DFT results

At the HSE level, LiAg₂PbF₈ [P1] shows a theoretical Eg^dir of 1.30 eV and a theoretical band gap with SOC of 1.24 eV.
According to r2SCAN+rVV10, SrLaCuTe₂Se [Cmcm] has a theoretical Eg^dir of 1.43 eV and a theoretical band gap with SOC of 0.92 eV.
According to HSE, Sr₂CaAl₂P₄ [C2/m] has a theoretical Eg^dir of 1.12 eV and a theoretical band gap with SOC of 1.02 eV.
At the HSE level, Cs₃WH₇ [Fmm2] shows a theoretical Eg^dir of 2.61 eV.
According to HSE, SiBr₂F₁₀ [P2₁/c] has a theoretical Eg^dir of 5.11 eV and a theoretical band gap with SOC of 5.01 eV.
According to HSE, TlInSiS₄ [Pnma] has a theoretical Eg^dir of 3.52 eV, a theoretical band gap with SOC of 3.29 eV and a theoretical Eg^dir (with SOC) of 3.32 eV.
At the r²SCAN level, Ba₃CdRe₂O₉ [P3̄m1] shows a theoretical Eg^dir of 0.21 eV and a theoretical band gap with SOC of 0.19 eV.
According to HSE, Cu2O(AsO4) [Pc] has a theoretical Eg^dir of 1.36 eV.